Computed values

elemental silicon-I, substitutional S impurity (SSi), +1 charge state, S = 1/2, near-C3v symmetry by r²SCAN on HSE06 geometries => net spin on all the S atoms 0.04 electrons, net spin on all the Si atoms 0.96 electrons
Ge–Ge bond cleavage by water in the Ge cluster model Ge(GeH₃)₂(OH)-GeH₃ in the aqueous phase, 3 additional explicit water molecules, pure water, direct pathway without an adduct, not the lowest path found by PBE0-D3(BJ)/SMD//B3LYP-D4 (remark: this method missed its lab check; the vibrations don't confirm a saddle; ωB97M-V's barriers for Ge and SiGe are far above those from measured etch rates) => Gibbs energy barrier at 25 °C (largest rise from the reactants or any minimum reached first) 143.8 kJ/mol